Computed values

triclinic C₆H₁₂P₆O₂N₈Cl₆ in P1̄, no. 2 was studied in r2SCAN+rVV10, where its shear modulus equals 6 GPa and its Young's modulus equals 16 GPa.

Within r2SCAN, triclinic Rb₈Zn₈Mo₁₂O₄₇(O₂) in P1, no. 1 is found to have a shear modulus of 22 GPa and a Young's modulus of 54 GPa.

Within r2SCAN, orthorhombic LaScGe in Pnma, no. 62 is found to have a shear modulus of 42 GPa and a Young's modulus of 103 GPa.

monoclinic ZnTiSiO₅ in Cc, no. 9 was studied in r2SCAN, where its shear modulus equals 97 GPa and its Young's modulus equals 254 GPa.

Within r2SCAN, Y4TaN5 in I4 is found to have a shear modulus of 130 GPa and a Young's modulus of 309 GPa.

Within r2SCAN, monoclinic Mo₆Ni₃GaN₂ in P2₁, no. 4 is found to have a shear modulus of 132 GPa and a Young's modulus of 343 GPa.

Within r2SCAN, triclinic Ag₅CuV₂O₈ in P1, no. 1 is found to have a shear modulus of 16 GPa and a Young's modulus of 45 GPa.

Within r2SCAN, orthorhombic LaAg₇Al₅ in Imm2, no. 44 is found to have a shear modulus of 39 GPa and a Young's modulus of 104 GPa.

Within r2SCAN, monoclinic Ca₂Gd₄Al₇Si₃O₂₃N in C2, no. 5 is found to have a shear modulus of 104 GPa and a Young's modulus of 261 GPa.

Within r2SCAN, rhombohedral Rh₂Te₃ in R3̄c, no. 167 is found to have a shear modulus of 45 GPa and a Young's modulus of 118 GPa.

tetragonal ScSi in I4₁/amd, no. 141 was studied in r2SCAN, where its shear modulus equals 74 GPa and its Young's modulus equals 179 GPa.

monoclinic RbTaV₂O₈ in P2/c, no. 13 was studied in r2SCAN+rVV10, where its shear modulus equals 36 GPa and its Young's modulus equals 95 GPa.

rhombohedral BiCu₇Sc₆O₁₄ in R3̄, no. 148 was studied in r2SCAN, where its shear modulus equals 44 GPa and its Young's modulus equals 119 GPa.

monoclinic Pt₄GaAlGe₂ in Pm, no. 6 was studied in r2SCAN, where its shear modulus equals 59 GPa and its Young's modulus equals 159 GPa.

trigonal Ir₁₂Zn₇Al₄Si in P3̄m1, no. 164 was studied in r2SCAN, where its shear modulus equals 118 GPa and its Young's modulus equals 305 GPa.

Within r2SCAN+rVV10, rhombohedral Hf₇N₈ in R3̄m, no. 166 is found to have a shear modulus of 132 GPa and a Young's modulus of 338 GPa.

K3BiS3 in P213 was studied in r2SCAN, where its shear modulus equals 10 GPa and its Young's modulus equals 25 GPa.

Within r2SCAN, tetragonal TmRh₂P₂ in I4/mmm, no. 139 is found to have a shear modulus of 80 GPa and a Young's modulus of 211 GPa.

Within r2SCAN, hexagonal Mg₅Hg₃ in P6₃/mcm, no. 193 is found to have a shear modulus of 27 GPa and a Young's modulus of 67 GPa.

hexagonal ReNiSiP in P6₃mc, no. 186 was studied in r2SCAN, where its shear modulus equals 87 GPa and its Young's modulus equals 229 GPa.

Within r2SCAN+U, triclinic MgV₂Si₄O₁₀(OH)F in P1, no. 1 is found to have a shear modulus of 27 GPa and a Young's modulus of 70 GPa.

cubic Ag₂Ru₂O₇ in Fd3̄m, no. 227 was studied in r2SCAN, where its shear modulus equals 88 GPa and its Young's modulus equals 226 GPa.

HfZrO4 in P2/c was studied in r2SCAN, where its shear modulus equals 73 GPa and its Young's modulus equals 192 GPa.

Within r2SCAN, orthorhombic La₂Ni₂Zn in Immm, no. 71 is found to have a shear modulus of 19 GPa and a Young's modulus of 53 GPa.